## melt-quenched amorphous InGaZnO$_4$ (quench rate 270 K/ps), O atom (bonded to 2 In and 1 Ga at 1.86 to 2.14 Å), defect-free, quenched sample 7
LAK on r²SCAN geometries results
remark: such values missed their lab check; a learned potential made the glass
nuclear quadrupole coupling constant C_Q of ¹⁷O: 4.80 MHz